{"formula": "Pt₄Se₃S", "sg": "Pm3̄m, No. 221", "xc": "GFN1-xTB (tight binding)", "remark": "doubtful: the cell and its end members may not have kept one structure", "mixing enthalpy with respect to Fm3̄m PtS and Fm3̄m PtSe [meV per atom]": 6.209}
{"formula": "Pb8Se5Te3", "sg": "R-3m", "xc": "HSE", "calculated largest energy gap near the Fermi level [eV]": 0.919, "calculated energy gap between occupied and unoccupied states [eV]": 0.919}
{"formula": "TlMnSbI6", "sg": "P312", "xc": "HSE", "unit-cell edge length a [Å]": 7.650, "cell parameter along the c axis [Å]": 7.771, "mass per unit volume [g/cc]": 4.817, "mean nearest-neighbor separation [Å]": 3.004, "minimum interatomic distance [Å]": 2.924}
{"formula": "(112̄0) LuBiO₂ surface", "sg": "R3̄m, No. 166", "case": "6.8 Å film", "xc": "r²SCAN+D3(BJ)", "ionization energy [eV]": 2.8}